{"compound": "Ba3Os4O12", "space_group": "Im-3m, cubic", "method": "r2SCAN meta-GGA", "compression modulus [GPa]": 201}
{"compound": "La2HfO5", "space_group": "P2_1/c, monoclinic", "method": "r2SCAN meta-GGA", "compression modulus [GPa]": 149}